DFT results

cubic Y2O3 (Ia-3), interstitial Cl
functional: DFT-r2SCAN
distance from the Cl atom to its nearest neighbour, Y (charge 0): 2.53 Å